Simulation summary

CuNaCl₂ (No. 156), (11-20) facet, slab thickness = 8.1 Å by PBE+D2 -> electron affinity χ 2.5 eV
ferroelectric orthorhombic HfO₂, (1 0 0) facet, slab thickness = 5.3 Å by revPBE -> electron affinity χ 2.9 eV [experiment: HfO2 (phase not stated): electron affinity = 2.7 eV]
HgCdSeTe (R3m), (11-20) surface, 6.8 Å film by PBE -> electron affinity χ 4.2 eV
2H-SiC (P63mc), (10-10) surface, 13.3 Å film, hydrogen-capped by RPBE -> electron affinity χ 2.3 eV
AlSc₃N₄ (No. 166), (11-20) facet, slab thickness = 7.8 Å by PBE -> electron affinity χ 3.1 eV
PbCdS2 (Pmn21), (100) surface, 3.9 Å film by PBEsol -> electron affinity χ 3.9 eV
Ta₂O₅ (No. 59), (0 1 0) facet, slab thickness = 19.5 Å by PBEsol -> electron affinity χ 4.7 eV [experiment: Ta2O5 (phase not stated): electron affinity = 3.3 eV]
B2 CsH, (1 1 0) facet, slab thickness = 21.8 Å by HSE06 -> electron affinity χ 0.8 eV
YNaS₂ (No. 166), (11-20) facet, slab thickness = 6.0 Å by HSE06@PBE -> electron affinity χ 2.3 eV
SnSSe (No. 10), sheet, thickness of 3 layers by PBE0 -> electron affinity χ 4.8 eV
PtSnS₂TeSe, sheet by LDA -> electron affinity χ 4.8 eV
CuAgS (No. 63), (0 1 0) facet, slab thickness = 6.8 Å by LAK -> electron affinity χ 4.0 eV
ZnNa₂GeO₄ (No. 12), (0 1 0) facet, slab thickness = 7.6 Å by HSE06@PBE -> electron affinity χ 2.8 eV
TiHfO₄ (No. 31), (1 0 0) facet, slab thickness = 3.9 Å by TPSS -> electron affinity χ 3.2 eV
beta-NaFeO2-type MgSiN₂, (0 1 0) facet, slab thickness = 16.2 Å by PW91 -> electron affinity χ 2.5 eV
ZrO₂, (100) film, around 8 angstroms thick, outermost oxygen swapped out for selenium by RPBE -> electron affinity χ 4.4 eV
LiBiSeTe (Pmn21), (100) surface, 8.9 Å film by optB88-vdW -> electron affinity χ 4.4 eV
Si2CN4 (Aea2), (100) surface, 11.0 Å film by HSE06@PBE -> electron affinity χ 2.3 eV
Zn₂HgMg₂Te₅ (No. 160), (11-20) facet, slab thickness = 9.1 Å by RPBE -> electron affinity χ 3.5 eV
Zn₂CaSb₂ (No. 164), (10-11) facet, slab thickness = 10.4 Å by r2SCAN -> electron affinity χ 3.5 eV
InScN₂, (110) film, parent-cubic {100} orientation, thickness of about 9 Å, with replacement of the outermost scandium by aluminum by PBEsol -> electron affinity χ 4.2 eV
Ga₅P₂As₂Sb (No. 8), (0 1 0) facet, slab thickness = 8.0 Å by PBEsol -> electron affinity χ 4.1 eV
SnGeSb2Te5 (Cm), (010) surface, 12.4 Å film by PBE -> electron affinity χ 4.0 eV
hexagonal CdTe, (10-10) facet, slab thickness = 16.2 Å by PBE -> electron affinity χ 4.2 eV [experiment: CdTe (zinc blende, F-43m): electron affinity = 4.28 eV (300 K)]